First-principles data

Crystal, Case, Theory, Ground-state QTAIM charge of Co [e], Atoms-in-molecules (AIM) charge on Co with the core vacancy present and its charge counted [e], Ground-state spin moment localized on Co [μB], m_spin at the Co site (core hole present) [μB]
bare Co(0001), "surface Co atom (bonded to 9 Co, and to O of the adsorbate; 0.1 Å above the adsorbate-free surface's top heavy atom; one of 2 alike) beside intact adsorbed tBuCOOH, coverage 1.19 per nm²", r2SCAN on r2SCAN+rVV10 geometries, 0.13, 0.02, 1.89, 0.55